DFT results

Compound; Space group; Case; Method; Remark; Result
β-silicon nitride; -; magnesium-titanium pair (MgSi–TiSi), μ_tot(q = +1) = 1 μB, μ_tot(q = 0) = 0 μB; DD-r²SCAN; -; "(+1/0) thermodynamic transition level above the valence band edge 0.73 eV; (+1/0) thermodynamic transition level below the conduction band edge 6.22 eV"
m-hafnium oxide; -; indium-sulfur pair (InHf–SO), most stable configuration of each charge state; r²SCAN; not checked against measurements; "(+1/-1) thermodynamic transition level above the valence band edge 1.39 eV; pressure dependence of the (+1/-1) level above E_V, d(E_T − E_V)/dP -1 meV/GPa; pressure coefficient of the (+1/-1) transition level relative to the conduction band, as depth below the CBM 7 meV/GPa"
alpha-alumina; -; carbon-calcium pair (CAl–CaAl), charge -1, spin 1/2, about C1 symmetry, nucleus: C with 3 O at 1.34 to 1.43 Å, part of the defect and with the most spin; r²SCAN on HSE06 geometries; in a test radical the isotropic part was over 25% off the all-electron value; "¹³C Fermi contact term a 748 MHz; dipolar ¹³C hyperfine coupling constant T (A∥ = a_iso + 2T) 77.1 MHz"
α-cristobalite SiO₂ (101) with silanol number α_OH = 4.9 nm⁻² (single silanols); -; "C atom (in C6H20Hf2N3O3; bonded to 3 H and N; one of 6 alike) of the adsorbed product of the step Hf-O-H* + Hf(NMe2)4 → Hf-O-Hf(NMe2)3* + HNMe2 (earlier: HfCl4 binds at O-H and loses Cl as HCl, then H2O replaces the grafted group's Cl with OH, releasing HCl (three times)), at a coverage of 0.61/nm²"; PBEsol ΔSCF on r²SCAN+rVV10 geometries; "not checked against measurements; the product may have lower forms"; C 1s CLS referenced to C bonded to 3 H and N in free Hf(NMe2)4, average of 8 like atoms -0.20 eV
ZrBr₃* dissociation to ZrBr₂* + Br* on the (110) face of Al-terminated D0₂₃ (ZrAl3-type) ZrAl₃; -; -; harmonic transition-state theory on r²SCAN+rVV10//rev-vdW-DF2; the same calculation in rev-vdW-DF2 missed its lab check on barriers; "log10(k_f/s⁻¹) at 200 °C 9.7; log10(k_f/s⁻¹) at 300 °C 10.2; log10(k_f/s⁻¹) at 400 °C 10.6; log10 k_b (s⁻¹ per site, unit coverages) at 300 °C 7.3"
monoclinic Al₇BN₈; Cm, monoclinic; ruthenium interstitial (Ruᵢ), ordered alloy, at the chemical-potential limit that minimizes the defect formation energy, μ_Ru = 0 eV referenced to the element; r²SCAN with HSE06 band edges; "a lower state may be missing; the defect may not keep this charge in a larger cell; an unsure finite-size correction; not checked against measurements"; ΔE_f(q = +5) with the Fermi energy at the VBM -0.64 eV
cubic silicon; Fd3̄m, cubic; interstitial Au at the 90° Shockley partial, Burgers vector 1/6⟨112⟩, line along ⟨110⟩, glide plane (111), core structure: glide set, with the double-period reconstruction, one defect per 15.4 Å of line; HSE06 on r²SCAN geometries; not checked against measurements; "stable q (core site, E_F − E_V = E_g/2) 1 e; ground-state charge of the defect in bulk material away from the dislocation, E_F at the middle of the band gap 1 e; +1/-1 charge-state transition energy at the dislocation core, referenced to the bulk valence band edge 0.83 eV; (+1/-1) transition level above the bulk valence band maximum for the defect in bulk material 0.95 eV"
amorphous In-Ga-Zn oxide (In:Ga:Zn = 3:2:1); -; "O atom (bonded to 1 In, 1 Ga and 2 Zn; 2.87 Å from the defect) at an O vacancy (charge 0; the missing O was bonded to 1 In, 1 Ga and 2 Zn; nearest metals Ga at 1.7 Å, Zn at 2.0 Å, In at 2.4 Å, Zn at 2.5 Å and Ga at 3.2 Å)"; r²SCAN; "such values missed their lab check; a learned potential made the glass"; "electric quadrupole coupling constant C_Q of the O-17 nucleus -2.00 MHz; EFG asymmetry parameter η 0.83"
amorphous mixed oxide of indium, gallium and zinc in the atomic proportions 1:3:6; -; "O atom (bonded to 1 Ga and 2 Zn; 2.85 Å from the defect) (the higher in coupling of 2 such) at interstitial H (charge -1; as H on metal; nearest metals Zn at 1.6 Å, Zn at 1.9 Å, Zn at 2.7 Å, Ga at 2.9 Å and Zn at 3.3 Å)"; LAK on r²SCAN geometries; "such values missed their lab check; a learned potential made the glass; usually not the lowest form at this charge; includes a lasting rearrangement of the glass"; electric quadrupole coupling constant C_Q of the O-17 nucleus 4.74 MHz
aqueous conversion of [Fe(C4H2O4)(H2O)4]⁺ (octahedral, sextet, ligand bound by 2 carboxyl O) to [Fe(C4H3O4)(OH)(H2O)3]⁺ (octahedral, sextet, ligand bound by 2 carboxyl O, protonated at carboxyl O); -; "balanced by liquid water; ligand, in any protonation state: maleate"; r²SCAN-D4/SMD//B3LYP-D4 with no outer waters; not checked against measurements; standard ΔG at 25 °C 7.1 kJ mol⁻¹
elementary step (CH₃)₃CNH₂* → (CH₃)₃CNH* + H* on EtCp-covered Mo(110) (2.3 EtCp nm⁻²); -; simulation cell of 1.75 nm² in the surface plane; harmonic transition-state theory on RPBE//rev-vdW-DF2; "any barrier to entering the layer is left out; may be too fast, as any rise to the separated fragments isn't counted"; log10 of the reactive sticking probability at 300 °C, assuming no blocking by the layer -19.2
1.5% biaxially compressed SiO₂/Si(001); -; "Si atom (bonded to 3 Si at 2.34 to 2.40 Å; 3.5 Å from the defect's centre; 7.6 Å into the Si from the interface) at a Si vacancy (charge -1; spin moment 1 μB; 7.7 Å into the Si from the interface) in a stack"; PBEsol ΔSCF on HSE06 geometries; "atoms' shifts narrowly missed their lab check; one small model of the interface; the frozen core made Si's shifts 12% too large in test molecules; not converged with the cell's size"; Si 2p core-level shift in the initial-state approximation, relative to the average for atoms inside the silicon in the absence of the defect -0.44 eV
Ta on Hf's site near the interface of monoclinic HfO2(001) on amorphous SiO2; -; d = 1.0 Å from interface 2 into the monoclinic HfO₂ layer, site with 7 O nearest neighbours; HSE06; one site in one model; "net magnetic moment (spin only) in charge state +1 0.00 μ_B; nearest-neighbor distance of the Ta atom, to O, charge state +1 1.821 Å; intrinsic atomic orbital charge, Ta atom, q = +1 1.89 e"
isolated palladium adatom at a B step on Pd(111); -; -; transition-state theory on r²SCAN+rVV10 with PBEsol's prefactor; "this method missed its lab check on barriers; the slab's magnetism may be an artefact; the prefactor is assumed, and may be tenfold off"; "frequency per pathway of exchange descent at the step edge at 25 °C 2.3e+08 s⁻¹; frequency per pathway of exchange descent at the step edge at 100 °C 1.4e+09 s⁻¹; frequency per pathway of exchange descent at the step edge at 250 °C 1.1e+10 s⁻¹; frequency per pathway of exchange descent at the step edge at 400 °C 3.5e+10 s⁻¹"
a-Ga-Zn-O (cation ratio Ga:Zn = 5:1); -; O atom (bonded to 3 Ga at 1.83 to 1.88 Å), quenched structure 5, no defects; HSE06 on r²SCAN geometries; "such values missed their lab check; a learned potential made the glass"; electric quadrupole coupling constant C_Q of the O-17 nucleus 6.13 MHz
excess Ge atom in non-crystalline TaC; -; relaxation started from the biggest holes in the network, averaged over sites; r²SCAN; "this method missed its lab check; a learned potential made the glass; an estimate, as the glass settled further at some sites; the glass settled further at some sites; some hops don't start from their lowest state; single hops understate the barrier to diffusion"; E_sol at the saddle point of the easiest hop, referenced to bulk Ge 2.53 eV
gas-phase oxidative addition CoCp(CO) + HBr → CoHCpBr(CO); -; -; collision-limit rate theory on PW6B95-D3(BJ)//ωB97X-D3(BJ); "the same calculation in ωB97M-V missed its lab check on rates; no saddle was found, and the real rate may be far lower; a species has a lower, rearranged form; needs a change of spin, so may be far slower; another path, which needs no crossing of spins, may set the rate; may be far slower at low pressure"; "upper bound on log10(k_∞/cm³ molecule⁻¹ s⁻¹) on the singlet surface at 100 °C -9.5; upper bound on log10(k_∞/cm³ molecule⁻¹ s⁻¹) on the singlet surface at 200 °C -9.5; upper bound on log10(k_∞/cm³ molecule⁻¹ s⁻¹) on the singlet surface at 300 °C -9.5; upper bound on log10(k_∞/cm³ molecule⁻¹ s⁻¹) on the singlet surface at 400 °C -9.7"
zinc-blende GaAs; F-43m; As on Ga's site next to Ga on As's site, charge -1, spin 1/2, about C3v symmetry, nucleus: As with 3 Ga at 2.46 Å and 1 As at 2.52 Å, with the most spin, mean of 3 alike; r²SCAN on HSE06 geometries; this charge is never the stable one; "⁷⁵As nuclear quadrupole coupling constant 86.7 MHz; site spin magnetisation (Voronoi-cell integration) 0.147 electrons"
loss of one Cl atom from adsorbed Hf(NH₃)Cl to the Hf/N-terminated HfN(100) surface, leaving Hf(NH₃)* and Cl*; -; -; rev-vdW-DF2; -; "Hf-Cl bond length in the transition state (breaking bond) 3.49 Å; imaginary frequency of the transition state (magnitude, rigid slab) 59 cm⁻¹; Q_ads^TS (Bader, net) -0.25 e; ΔE_ZPE‡ for the forward reaction 0.00 eV"
ZrB2; P6/mmm; Sc on Zr's site, rich limits set by the pure elements or spontaneous vacancies, ignoring other compounds; r²SCAN; "not checked against measurements; may not be converged with the cell's size"; "solution energy of Sc under Zr-rich conditions, relative to bulk Sc 0.02 eV; solution energy of Sc under B-rich conditions, relative to bulk Sc -3.18 eV"
4H-silicon carbide; P6₃mc, hexagonal; sulfur-fluorine pair (S(C)–Fᵢ), 4H polytype, charge 0, spin 1/2, on the hexagonal site of C, about Cs symmetry, nucleus: Si with 4 C at 1.88 to 1.89 Å, 2.73 Å from the atom with the most spin; HSE06; "probably depends on the cell's size; the isotropic part lacks core polarization"; "smallest-magnitude principal value of the ²⁹Si hyperfine tensor 0.67 MHz; ²⁹Si A-tensor principal component of second-largest magnitude 7.09 MHz; ²⁹Si HF tensor principal value A_ii (largest in magnitude) 7.12 MHz"
Ge(100)-(2×1) passivated with one H per dimer atom, in which 3.1 H/nm² have been swapped for Br; -; lateral cell area of 1.28 nm²; HSE06//r²SCAN+rVV10; r2SCAN+rVV10 missed its lab check on level shifts; vacuum potential energy step change from the unmodified surface, relative to the deep-slab potential 0.97 eV
cubic cobalt; Fm3̄m, cubic; adsorbed atomic H on the (111) surface, unreconstructed vicinal (332), close-packed B-type steps (triangular microfacet), terrace width 11.3 Å, one H per 7.3 Å of step length, H in an fcc site at the step, bound to 2 step-edge and 1 terrace Co; PBEsol; -; "vertical position with respect to the bulk-terminated step edge (positive upward) 0.94 Å; Δx from the unrelaxed step edge (+x towards the lower terrace) -0.67 Å; shortest H-Co interatomic distance 1.72 Å"
the reaction Ti(N(CH3)2)2Cl2* + H* → Ti(N(CH3)2)Cl2* + HN(CH3)2* on Si/Ti-terminated Ti5Si3(0001); -; -; harmonic transition-state theory on RPBE//rev-vdW-DF2; "the program warned about an electronic state; the barrier may be far too high, as the path may not begin at the reactant's lowest pose"; "log10 of the forward rate constant in s⁻¹ at 200 °C, per site at unit coverages -6.9; log10 of the forward rate constant in s⁻¹ at 300 °C, per site at unit coverages -3.2; log10 of the forward rate constant in s⁻¹ at 400 °C, per site at unit coverages -0.6; log10 k_b (s⁻¹ per site, unit coverages) at 300 °C -1.2"